Calculated properties

Gd2BiO2 (space group I4/mmm, #139) was studied in DFT (r2SCAN), where its DOS within ~0.2 eV of EF equals 0.127 states/eV per atom, its spin polarisation of the electronic states near the Fermi level equals -2.58 % and its max. atomic spin moment ms equals 6.915 Bohr magnetons.

Within hybrid DFT (HSE06), Co2Ni7PtPd2 (space group I4mm, #107) is found to have a DOS within ~0.4 eV of EF of 0.364 states/eV per atom, a spin polarisation of the electronic states near the Fermi level of -36.29 % and a max. atomic spin moment ms of 2.226 Bohr magnetons.

Within r²SCAN+rVV10, a neutral B-site vacancy (4-fold site) in YTaCo4B4 (space group P4/mmm, #123) (supercell of 40 atoms) is found to have a DOS within ~0.4 eV of EF of 0.546 states/eV per atom.

Si substituting for Al in Ag5Al (space group Pmmn) (1 in 4) was studied in DFT (r2SCAN) (remark: doubtful: the k-mesh, or the interpolation on it, may be too coarse), where its lattice constant a equals 3.980 Å, its b-axis length equals 8.801 Å and its lattice constant c equals 5.781 Å.

Within r²SCAN-L, an Y dopant on a Sr site in SrRh2As2 (space group P2_1/c, #14) (1/8 substitution) is found to have a DOS within ~0.4 eV of EF of 0.467 states/eV per atom.

Within HISS, a Mn dopant on a Pd site in A15 V3Pd (1/8 substitution) is found to have a DOS within ~0.4 eV of EF of 0.651 states/eV per atom.

Within hybrid DFT (HSE06), the (001) surface of MgGeN2 (space group P21/c) (8.3 Å film) is found to have a surface energy γ of 2.03 J m⁻².

The (100) surface of YPd2Sn2 (space group P4/nmm) (8.8 Å film) was studied in r²SCAN+SOC (remark: doubtful: it includes the strain energy of another functional's geometry), where its surface energy γ equals 0.91 J m⁻².